Simulation summary

When a (11$\bar{2}$0)-oriented surface of Ge$_3$C (P3m1, trigonal) (7.2-Å-thick slab) is calculated with DFT-PBEsol, the surface formation energy is 0.5 J/m². We ran DFT-PBEsol on a (010)-oriented surface of CoFe$_5$ (Cmmm, orthorhombic) (6.0-Å-thick slab) and found that its surface formation energy is 2.9 J/m². We ran DFT-PBEsol on a (11$\bar{2}$0)-oriented surface of Al$_2$NP (R3m, rhombohedral) (8.6-Å-thick slab) and found that its surface formation energy is 0.5 J/m². When a (001)-oriented surface of NiCoGeSi (P2$_1$/m, monoclinic) (11.7-Å-thick slab) is calculated with DFT-PBEsol, the surface formation energy is 2.0 J/m². When a (001)-oriented surface of SnCaO$_3$ (Pnma, orthorhombic) (8.4-Å-thick slab) is calculated with DFT (LDA) (remark: doubtful: it includes the strain energy of another functional's geometry), the surface formation energy is 1.6 J/m². We ran DFT-PBE on a (010)-oriented surface of orthorhombic TaLaO$_4$ (7.5-Å-thick slab) and found that its surface formation energy is 0.6 J/m². When a (110)-oriented surface of B3 AlSb (11.0-Å-thick slab) is calculated with MACE-MPA-0 (machine-learned potential), the surface formation energy is 0.5 J/m². We ran DFT (LDA) on a (100)-oriented surface of GeSiO$_4$ (P2$_1$, monoclinic) (4.3-Å-thick slab) (remark: doubtful: it includes the strain energy of another functional's geometry) and found that its surface formation energy is 0.5 J/m².